First-principles data

[r2SCAN on r2SCAN+rVV10 geometries] hydroxylated monoclinic HfO₂ (-111) facet with 2.3 terminal OH and 2.3 μ-OH groups per nm², C atom (in C9H17N2Zr; bonded to H, 2 C and Zr; one of 5 alike) of the adsorbed product of the step O-H* + ZrCp(NMe2)3 → O-Zr(C5H5)(NMe2)2* + HNMe2, adsorbate coverage of 0.76 per nm² (remark: the product may have lower forms): ground-state Bader charge of C = -0.18 e, Q_Bader of C (final state, incl. core-hole charge) = -1.29 e, core-hole-induced increase in the adsorbate's Bader electron count (overestimates CT) = 0.19, range (max − min) of C 1s shifts over like atoms in the initial-state approximation = 0.11 eV
[LAK on r2SCAN geometries] amorphous In-Ga oxide (In:Ga = 1:1), O atom (bonded to 3 In and 1 Ga; to 2 In and 1 Ga without the defect; 2.39 Å from the defect) at interstitial H (charge -1; as H on metal; nearest metals Ga at 1.8 Å, In at 2.1 Å, In at 2.3 Å, In at 3.0 Å and Ga at 3.3 Å) (remark: such values missed their lab check; a learned potential made the glass; usually not the lowest form at this charge): ¹⁷O C_Q = 2.12 MHz
[HSE06 on r2SCAN geometries] amorphous Ga-Zn mixed oxide with a molar Ga-to-Zn ratio of 1:1, H atom (neighbours Zn at 1.69 Å (which has 3 O), Ga at 1.70 Å (3 O); nearest O at 2.59 and 2.82 Å) at an O vacancy holding one H (charge 0; as H on metal; the missing O was bonded to 2 Ga and 2 Zn; nearest metals Zn at 1.8 Å, Ga at 2.1 Å, Zn at 2.6 Å, Ga at 2.8 Å and Zn at 3.1 Å) (remark: not checked against measurements; a learned potential made the glass; it may ionize in a larger cell; this form is never the stable one in HSE06): ¹H isotropic hyperfine coupling constant = 7.8 MHz, ¹H A-tensor principal value (smallest by absolute value) = 7.1 MHz, principal value of A(¹H) with the second-largest magnitude = 7.3 MHz, principal ¹H hyperfine coupling constant of greatest magnitude = 9.1 MHz
[DFT-PBEsol] Rh(111) (clean), band of the Rh-C stretch of CH3 bonded to Al and Rh (one mode per cell) at the reacting site after the step AlMe3 → AlMe2* + Me*, cell area 1.0 nm² (remark: such values missed their lab check in r2SCAN+rVV10; the product may have lower forms): harmonic vibrational wavenumber ν̃ = 436 cm-1
[PBEsol on rescaled r2SCAN geometries] aluminium (Al) (space group Fm-3m, cubic), pair of Cu atoms, each substituting for Al,, 108 atoms in the defect-free supercell (remark: not checked against measurements; may not be converged with the k-mesh; only an order of magnitude, with no vibrational entropy): base-10 logarithm of the mass-action constant for pair formation at 100 °C (dilute solution, concentrations per host atom) = 1.5, base-10 logarithm of the mass-action constant for pair formation at 400 °C (dilute solution, concentrations per host atom) = 1.2
[DFT (r2SCAN)] amorphous In-Zn mixed oxide with a molar In-to-Zn ratio of 1:3, O atom (bonded to 3 In; 3.41 Å from the defect) at an O vacancy holding one H (charge -1; as H on metal; the missing O was bonded to 3 In and 1 Zn; nearest metals In at 1.6 Å, In at 2.0 Å, Zn at 2.3 Å, In at 2.7 Å and In at 3.6 Å) (remark: such values missed their lab check; a learned potential made the glass; it may ionize in a larger cell; metals trap two of the electrons, and in HSE06 such forms are almost never as stable as charge +1): ¹⁷O C_Q = 4.56 MHz, asymmetry η_Q of the quadrupole coupling tensor = 0.23
[HSE06 on r2SCAN geometries] amorphous 2:1:3 indium-gallium-zinc oxide, O atom (bonded to 4 In; 3.07 Å from the defect) at interstitial H (charge -1; as a hydroxyl; nearest metals Zn at 2.5 Å, Zn at 2.6 Å, Zn at 2.6 Å, Ga at 2.7 Å and In at 2.7 Å) (remark: such values missed their lab check; a learned potential made the glass; it may ionize in a larger cell; metals trap two of the electrons, and in HSE06 such forms are almost never as stable as charge +1): ¹⁷O C_Q = 2.75 MHz
[DFT (LDA)] P21/c monoclinic phase of HfO₂ with Sr dopants on 6.25% of cation sites and Nb co-dopants on 12.5%, fully relaxed, single Hf₂₆Nb₄Sr₂O₆₄ SQS (remark: not checked against measurements): min(a_pc, b_pc, c_pc) = 5.070 angstrom, middle pseudocubic lattice parameter = 5.158 angstrom, long-axis lattice parameter of the pseudocubic cell = 5.211 angstrom